Computed values

Formula; Symmetry; System; Theory; Remark; Result
C1 Si7; Amm2, No. 38; shear strain of +2.25% between the [100] and [001] directions; DFT-PBEsol; without LO-TO splitting; maximum zone-center phonon frequency (no LO-TO splitting) 628 cm-1
As2 Ga1 In4 Sb3; R3m, No. 160; -; DFT-r2SCAN; -; softest optical mode frequency at q = 0 (negative if unstable) 27.80 cm-1
MgLa2Y; I-4m2; -; DFT-HSE06; -; atomic volume 33.1 Å³/atom
Cd2 Mg1 Te4 Zn1; Cm, No. 8; under biaxial strain of +3% in the (010) plane; DFT-r2SCAN; -; softest optical mode frequency at q = 0 (negative if unstable) 34.07 cm-1
Mg3SiO; Pm-3m; -; r2SCAN0; -; atomic volume 14.4 Å³/atom
As1 Ca1 K1; P4/nmm, No. 129; -; TASK; doubtful; direction-averaged hole mass mh (harmonic mean) 3.096 m₀
NiSnIn; Imma; -; TM; -; near-Fermi-level density of states (DOS, window half-width ≈ 0.2 eV) 0.465 states/eV per atom
C1 Ge2 Si2; Imm2, No. 44; -; PET-OMAD-S (machine-learned potential); -; formation energy per atom 0.32 eV per atom
Cu2 Ga2 Y1 Zr1; P-6m2, No. 187; -; DFT-HSE06; -; compression modulus 97 GPa
Si4 Ta2 Ti1 V1; Pmm2, No. 25; -; DFT-HSE06; -; atomic volume 14.8 Å³/atom
CsRbLi2Zn2O4; C222; -2% uniaxial strain along [001]; DFT-r2SCAN; -; "unit-cell parameter a 5.010 Å; lattice constant b 11.81 Å; lattice parameter c 4.890 Å; density 4.903 g cm⁻³; mean nearest-neighbour distance 2.221 Å; shortest Cs–X distance (X in the first shell) 3.169 Å"
Ta2Ru; I4/mmm; -; DFT-r2SCAN; -; atomic volume 16.5 Å³/atom